{"compound": "chalcopyrite As₂SiZn", "space_group": "#122", "system": "+3.6% strain applied along the [001] axis", "method": "mBJ", "theoretical E_g (direct) [eV]": 1.907, "lab value": "unstrained As2SiZn (chalcopyrite, I-42d): smallest direct gap 2.13 eV (298 K)"}
{"compound": "CrAs2", "space_group": "Pnn2", "system": "at 2.5 GPa", "method": "r2SCAN", "cell parameter a [Å]": 5.383, "b [Å]": 6.307, "c [Å]": 3.057, "mass per unit volume [g/cm3]": 6.460, "average distance from each atom to its closest neighbor [Å]": 2.445, "shortest As–X distance (X in the first shell) [Å]": 2.431}
{"compound": "TaSi2", "space_group": "Pnma", "method": "r2SCAN", "mass per unit volume [g/cm3]": 8.618, "average distance from each atom to its closest neighbor [Å]": 2.516, "cell parameter a [Å]": 6.235, "b [Å]": 3.324, "c [Å]": 8.819, "avg. NN distance at the Ta site (9 neighbors) [Å]": 2.685, "lab value": "TaSi2 (P6222): density 9.14 g/cm³ (given as specific gravity)"}
{"compound": "MgRh6Pd", "space_group": "C2/m", "method": "PET-OMat-S (machine-learned potential)", "compression modulus [GPa]": 198}
{"compound": "PtSiTa", "space_group": "#216", "method": "HSE03", "theoretical E_g [eV]": 0.00}
{"compound": "AlCa₃N₃", "space_group": "#63", "method": "SevenNet-l3i5 (machine-learned potential)", "formation energy [eV atom⁻¹]": -0.97}
{"compound": "Li₆SrZn₄", "space_group": "#187", "method": "PBEsol", "theoretical E_g [eV]": 0.00}
{"compound": "AlGaPSb", "space_group": "#115", "method": "HSE06", "remark": "doubtful: it includes the strain energy of another functional's geometry", "formation energy [eV atom⁻¹]": -0.36}